Calculated properties

Formula & Space group & System & Theory & Remark & Maximum zone-center phonon frequency (no LO-TO splitting) [1/cm] \\
\hline
HfPtS$_{4}$ (hafnium platinum sulfide) & P2/m & -4.5% uniaxial strain along [001] & PBE+D3(BJ) & without LO-TO splitting & 355 \\